First-principles data

When Ge(C) (next to 3 Nb and 3 Ta) in TaNb2VC4 (R-3m) (1/16 substitution) is calculated with DFT (PBEsol), the D(E) averaged from about 0.4 eV below to about 0.4 eV above E_F is 0.412 states/eV per atom.

We ran DFT (PBEsol) on FeCrNbTa (110) (P4mm) (t_film = 8.6 Å) and found that its electron work function is 4.58 eV.

When ScY2LaP4 (P2/m) is calculated with BEEF-vdW, the D(E) averaged from about 0.4 eV below to about 0.4 eV above E_F is 0.117 states/eV per atom.

We ran DFT (PBEsol) on Fe(Nb) in lithium niobite (NbLiO2) (1/8 substitution) and found that its net spin magnetization integrated over the cell is 2.999 Bohr magnetons and its maximum atom-resolved spin moment is 2.941 Bohr magnetons.

When Ba2SrAl2As4 (C2/m) is calculated with PET-OMat-S (machine-learned potential) (remark: without LO-TO splitting), the maximum zone-center phonon frequency (no LO-TO splitting) is 352 cm^-1.

When CuCo5 (11-20) (P-6m2) (t_film = 4.9 Å) is calculated with r2SCAN meta-GGA, the average nearest-neighbor distance ⟨d_NN⟩ is 2.371 Å, the distance between the top and bottom atomic planes of the slab is 3.645 Å and the shortest interatomic distance is 2.353 Å.

When Ti3Ca2O8 (110) (C2/m) (t_film = 5.2 Å) is calculated with r2SCAN meta-GGA, the specific surface energy is 0.99 J m-2.

When Na(Eu) in EuHBr (P4/nmm) (x_Na = 25%) is calculated with DFT (PBEsol), the unit-cell parameter a is 4.011 Å, the cell parameter along the c axis is 7.013 Å, the ⟨d⟩ from the doped site to its 4 NNs is 2.503 Å and the relative change in mean atomic volume is -2.873 %.

We ran DFT-LDA on Mg4Ca3 (0001) (P63/m) (t_film = 5.4 Å) (remark: doubtful: it includes the strain energy of another functional's geometry) and found that its specific surface energy is 0.73 J m-2.

When Ga2RhSc3 (110) (P4/mmm) (t_film = 9.3 Å) is calculated with r2SCAN+D3(BJ)-ATM, the electron work function is 3.91 eV.

When a sheet of PbFAt (P4/nmm) (2-layer-thick film) is calculated with HSE06 hybrid DFT, the theoretical lowest direct band-gap energy E_dir is 2.511 eV.

When a neutral Ta vacancy (6-fold site) in Ta3Si2 (P4/mbm) (30-atom cell) is calculated with SCAN+rVV10, the D(E) averaged from about 0.4 eV below to about 0.4 eV above E_F is 0.397 states/eV per atom.

When Sn2AgZr (P4/mmm) is calculated with DFT-LDA, the D(E) averaged from about 0.4 eV below to about 0.4 eV above E_F is 0.532 states/eV per atom.

When Co(Rh) (site 1 of 3) in Rh4LaSr2Sb3 (C222) (1/12 substitution) is calculated with r2SCAN meta-GGA (remark: doubtful: it includes the strain energy of another functional's geometry), the substitution energy E_sub is 0.97 eV.

When a neutral V vacancy (site 1 of 2) in W2V2S7Se (Cm) (24-atom cell, from the pure elements) is calculated with DFT-LDA (remark: doubtful: it includes the strain energy of another functional's geometry), the formation enthalpy is 4.94 eV.

When Si (100) (P21/m) (14.2 Å thick hydrogen-passivated film) is calculated with HSE06 hybrid DFT, the conduction band minimum below the vacuum level is 3.88 eV.

We ran r2SCAN meta-GGA on Hf(Ta) (site 1 of 2) in MoWTa2C4 (P3m1) (1/8 substitution) and found that its D(E) averaged from about 0.4 eV below to about 0.4 eV above E_F is 0.476 states/eV per atom.

We ran r2SCAN meta-GGA on Co2Fe7 (P-3m1) and found that its v_t (polycrystal) is 3.488 km s⁻¹ and its Debye characteristic temperature from elastic data is 513.3 K.

When V(Ti)^0 (site 1 of 2) in CrTi3N4 (Pmmm) (cell size N_atoms = 32) is calculated with r2SCAN meta-GGA, the average outward relaxation of the first-neighbor shell around the defect is 0.053 Å and the largest displacement magnitude among host-lattice atoms is 0.091 Å.

When P(B) in Pt6Sr2BSb (R-3m) (1/4 substitution) is calculated with DFT (PBEsol), the D(E) averaged from about 0.4 eV below to about 0.4 eV above E_F is 0.400 states/eV per atom.

We ran HSE06 hybrid DFT on a (0001) film of Fe6MgGe4 (≈13-Å-thick layer with the outermost Ge substituted by Sn, indices in the ordered crystal's lattice basis) and found that its net spin moment is 1.40 μ_B/atom.

When Co(Pt) in PtRuHfSi2 (I-4m2) (1/5 substitution) is calculated with r2SCAN meta-GGA, the unit-cell parameter a is 3.935 Å, the cell parameter along the c axis is 9.787 Å, the ⟨d⟩ from the doped site to its 4 NNs is 2.247 Å and the relative change in mean atomic volume is -1.497 %.

We ran HSE06 hybrid DFT on CuBiSrS2Te (Cmcm) and found that its theoretical VBM–CBM gap is 1.32 eV.

We ran N12 on the (11-20) surface of KTe (P63/mmc) (11.1 Å film) and found that its conduction band minimum below the vacuum level is 2.47 eV.